[r2SCAN on HSE06 geometries] monoclinic hafnium oxide, defect pair of Nb on the Hf site and Al on the Hf site, charge +1, spin 1/2, about C1 symmetry, nucleus: O with 3 Hf at 2.03 to 2.16 Å, 2.94 Å from the atom with the most spin (remark: a lower, rearranged state exists; in a test radical the isotropic part was over 25% off the all-electron value): isotropic ¹⁷O hyperfine coupling a = -4.88 MHz, axial ¹⁷O hyperfine coupling b (A∥ = a + 2b) = -5.16 MHz
[r2SCAN on HSE06 geometries] alpha-Al2O3 (R-3c), Y on Al's site next to interstitial O, charge +1, spin 1/2, about C1 symmetry, nucleus: O with 1 O at 1.32 Å, 1 Al at 1.79 Å and 1 Y at 2.45 Å, part of the defect and with the most spin (remark: in a test radical the isotropic part was over 25% off the all-electron value): isotropic ¹⁷O hyperfine coupling a = -58.0 MHz, axial ¹⁷O hyperfine coupling b (A∥ = a + 2b) = -83.1 MHz
[HSE06] monoclinic zirconia (No. 14), Mo on the Zr site, charge +1, spin 1/2, about C1 symmetry, nucleus: O with 3 Zr at 2.17 to 2.29 Å, 1 Mo at 2.19 Å and 1 O at 2.43 Å, 2.19 Å from the atom with the most spin: isotropic ¹⁷O hyperfine coupling a = 1.91 MHz, axial ¹⁷O hyperfine coupling b (A∥ = a + 2b) = -2.41 MHz, quadrupole coupling eQVzz/h of ¹⁷O = -2.00 MHz, field-gradient asymmetry η = 0.51, net spin on the atom (in its Voronoi cell) = 0.007 electrons, net p spin on the atom (in its PAW sphere) = -0.003 electrons